Q: What does a mean-field microkinetic model on rev-vdW-DF2 (worse than guessing on published processes) give for thermal ALD of Al3Ti on Al-terminated Al3Ti(110) from TiI4, then Al(CH3)2Cl, then H2 (doses: 10 Pa for 2 s then 100 Pa for 10 s then 100 Pa for 10 s, with 5 s purges) (remark: this model missed its lab check; saturation is unsure, as dense layers rebuild the surface; no growth of Al3Ti, with solid TiC favoured; that may be false, as this functional puts deposition too far uphill; not yet steady)?
A: The net Al gain per ALD cycle at a substrate temperature of 100 °C is 0.00 atoms/nm² and the net Ti gain per ALD cycle at a substrate temperature of 100 °C is 0.00 atoms/nm².

Task: estimate the HSE06 on r2SCAN geometries result for an O atom (bonded to 2 In and 2 Zn at 1.95 to 2.30 Å) in amorphous InZnO_x (In/Zn = 5/1) (quenched structure 1, no defects) (remark: such values missed their lab check; a learned potential made the glass).
Answer: ¹⁷O quadrupole coupling C_Q (eQV_zz/h) 1.34 MHz

Q: What does r2SCAN+rVV10 give for a t-HfO<sub>2</sub> (101) slab in vacuum (P42/nmc, 6 cation layers) (surface cell repeated 1 by 2, nothing adsorbed, indexed using cell edges of 3.6, 3.6 and 5.2 Å) (remark: the same calculation in HSE06 missed its lab check; it may have no barrier to the lower form; only metastable; the k-mesh can miss a band edge)?
A: The ionization energy from the bulk VBM averaged over both surfaces is 7.59 eV.

Q: What does ωB97M-V//ωB97X-D3(BJ) give for the vapor-phase conversion of W(CO)<sub>5</sub> into WH(CH<sub>3</sub>O)(CO)<sub>5</sub> via CH<sub>3</sub>OH oxidative addition?
A: The Eckart tunnelling factor κ at 100 °C for the highest TS is 2.8, the Eckart tunnelling factor κ at 200 °C for the highest TS is 1.8, the Eckart tunnelling factor κ at 300 °C for the highest TS is 1.5 and the Eckart tunnelling factor κ at 400 °C for the highest TS is 1.3.